First-principles data

| Formula | Symmetry | Case | Functional | Result | experimental value |
|---|---|---|---|---|---|
| Ba2IrH5 | I4mm | - | r2SCAN+rVV10 | density 6.09 g cm⁻³; signed distance to the hull of all other phases (positive above) 4 meV per atom; E$_{coh}$ 3.63 eV per atom | - |
| As1 Ni1 Po2 Th1 | Cmcm | - | r2SCAN+rVV10 | density 10.12 g cm⁻³; E$_{coh}$ 4.55 eV per atom; DOS(E$_{F}$) 0.256 per eV per atom | - |
| Ca1 Cu1 Ni1 P2 | I$\bar{4}$m2 | - | DFT-r2SCAN | density 5.09 g cm⁻³; signed distance to the hull of all other phases (positive above) 8 meV per atom; E$_{coh}$ 4.27 eV per atom; DOS(E$_{F}$) 0.25 per eV per atom | - |
| Ag1 Cr1 Li1 O4 | R3 | - | r2SCAN+rVV10 | density 3.89 g cm⁻³; signed distance to the hull of all other phases (positive above) 37 meV per atom; E$_{coh}$ 4.49 eV per atom | - |
| ZrMoP | P-62m | no spin | DFT-r2SCAN | density 7.57 g cm⁻³; E$_{coh}$ 5.98 eV per atom; DOS(E$_{F}$) 0.385 per eV per atom | - |
| Al1 Li1 O2 | P4/nmm | - | r2SCAN+rVV10 | density 2.70 g cm⁻³; signed distance to the hull of all other phases (positive above) 159 meV per atom; E$_{coh}$ 5.62 eV per atom | Al1 Li1 O2 (phase not stated): density 2.55 g/cm³ |
| Al2 Ga1 In1 Zn1 | I4mm | - | DFT-r2SCAN | density 5.29 g cm⁻³; signed distance to the hull of all other phases (positive above) 70 meV per atom; E$_{coh}$ 2.71 eV per atom; DOS(E$_{F}$) 0.30 per eV per atom | - |
| Ca1 Ra1 Sr2 | Fm$\bar{3}$m | - | DFT-r2SCAN | density 3.30 g cm⁻³; E$_{coh}$ 1.75 eV per atom; DOS(E$_{F}$) 0.931 per eV per atom | - |
| Ba3Cd | P4/mmm | - | DFT-r2SCAN | density 4.16 g cm⁻³; E$_{coh}$ 1.97 eV per atom | - |
| SrIr2Si2 | I4/mmm | - | DFT-r2SCAN | density 9.83 g cm⁻³; E$_{coh}$ 6.03 eV per atom; DOS(E$_{F}$) 0.24 per eV per atom | - |
| Cl3 Mn1 | Cc | - | r2SCAN+rVV10 | density 3.02 g cm⁻³; signed distance to the hull of all other phases (positive above) 36 meV per atom; E$_{coh}$ 3.23 eV per atom | - |
| Li3 O4 V1 | I$\bar{4}$2m | - | DFT-r2SCAN | density 2.69 g cm⁻³; signed distance to the hull of all other phases (positive above) 17 meV per atom; E$_{coh}$ 5.13 eV per atom | - |
| Cd3 Cl4 S1 | P3m1 | - | PBE+D3 | density 4.45 g cm⁻³ | - |
| Na2WO4 | Fd-3m | - | DFT-r2SCAN | density 5.20 g cm⁻³; signed distance to the hull of all other phases (positive above) -78 meV per atom; E$_{coh}$ 5.41 eV per atom | - |
| Al2 Ca1 Pt2 | P4/nmm | - | DFT-r2SCAN | density 8.71 g cm⁻³; signed distance to the hull of all other phases (positive above) 6 meV per atom; E$_{coh}$ 5.23 eV per atom; DOS(E$_{F}$) 0.48 per eV per atom | - |
| Zn2GaTaN4 | I-4 | - | DFT-r2SCAN | density 7.43 g cm⁻³; signed distance to the hull of all other phases (positive above) 9 meV per atom; E$_{coh}$ 4.78 eV per atom | - |
| Lu1 Rh2 Y1 | Fm$\bar{3}$m | - | DFT-r2SCAN | density 10.14 g cm⁻³; signed distance to the hull of all other phases (positive above) 8 meV per atom; E$_{coh}$ 5.77 eV per atom; DOS(E$_{F}$) 0.37 per eV per atom | - |
| La6UO12 | R-3 | - | DFT-r2SCAN | density 6.62 g cm⁻³; signed distance to the hull of all other phases (positive above) -54 meV per atom; E$_{coh}$ 7.06 eV per atom | - |
| CaCu4As2 | R-3m | - | DFT-r2SCAN | density 6.68 g cm⁻³; signed distance to the hull of all other phases (positive above) 15 meV per atom; E$_{coh}$ 3.75 eV per atom; DOS(E$_{F}$) 0.19 per eV per atom | - |
| FeIr3 | I4/mmm | - | DFT-r2SCAN | density 19.05 g cm⁻³; signed distance to the hull of all other phases (positive above) 16 meV per atom; E$_{coh}$ 6.61 eV per atom; DOS(E$_{F}$) 0.62 per eV per atom | FeIr3 (chengdeite, Pm-3m): density 19.3 g/cm³ (X-ray density) |
| Cs1 P3 Rh4 | P4/mmm | - | DFT-r2SCAN | density 6.91 g cm⁻³; signed distance to the hull of all other phases (positive above) 62 meV per atom; E$_{coh}$ 4.87 eV per atom; DOS(E$_{F}$) 0.49 per eV per atom | - |
| SrSn2 | R-3m | - | DFT-r2SCAN | density 5.20 g cm⁻³; signed distance to the hull of all other phases (positive above) -42 meV per atom; E$_{coh}$ 3.37 eV per atom; DOS(E$_{F}$) 0.13 per eV per atom | - |
| Mo1 N1 O4 P1 | Cmc2$_{1}$ | - | DFT-r2SCAN | density 3.39 g cm⁻³; signed distance to the hull of all other phases (positive above) 52 meV per atom; E$_{coh}$ 5.43 eV per atom | - |
| Al1 Fe3 Pt2 | Cmmm | - | r2SCAN+rVV10 | density 12.07 g cm⁻³; signed distance to the hull of all other phases (positive above) 92 meV per atom; E$_{coh}$ 5.53 eV per atom; DOS(E$_{F}$) 0.45 per eV per atom | - |
| C1 N1 Sc1 Zr1 | P4/mmm | - | DFT-r2SCAN | density 5.48 g cm⁻³; signed distance to the hull of all other phases (positive above) 54 meV per atom; E$_{coh}$ 7.07 eV per atom; DOS(E$_{F}$) 0.06 per eV per atom | - |
| Bi3 Cs1 Mg4 | P4/mmm | - | DFT-PBE | density 5.13 g cm⁻³; signed distance to the hull of all other phases (positive above) -56 meV per atom; E$_{coh}$ 2.17 eV per atom | - |
| CrB-type ThPt | - | - | r2SCAN+rVV10 | density 14.56 g cm⁻³; signed distance to the hull of all other phases (positive above) -128 meV per atom; E$_{coh}$ 7.55 eV per atom; DOS(E$_{F}$) 0.60 per eV per atom | - |
| Br3 Cs1 | R$\bar{3}$m | - | DFT-r2SCAN | density 4.05 g cm⁻³; signed distance to the hull of all other phases (positive above) 14 meV per atom; E$_{coh}$ 2.26 eV per atom | - |
| Ca1 O4 Rb1 Ta1 | R$\bar{3}$ | - | DFT-r2SCAN | density 4.34 g cm⁻³; signed distance to the hull of all other phases (positive above) 36 meV per atom; E$_{coh}$ 6.12 eV per atom | - |
| Al3 B4 V1 | R$\bar{3}$m | - | DFT-r2SCAN | density 3.57 g cm⁻³; signed distance to the hull of all other phases (positive above) 100 meV per atom; E$_{coh}$ 5.24 eV per atom; DOS(E$_{F}$) 0.34 per eV per atom | - |
| Ag1 Au3 Rb4 | Im$\bar{3}$m | - | r2SCAN+rVV10 | density 6.48 g cm⁻³; signed distance to the hull of all other phases (positive above) 74 meV per atom; E$_{coh}$ 2.37 eV per atom; DOS(E$_{F}$) 0.02 per eV per atom | - |
| As1 Ga2 H2 Sr1 | P1 | - | DFT-r2SCAN | density 4.46 g cm⁻³; signed distance to the hull of all other phases (positive above) 41 meV per atom; E$_{coh}$ 3.00 eV per atom | - |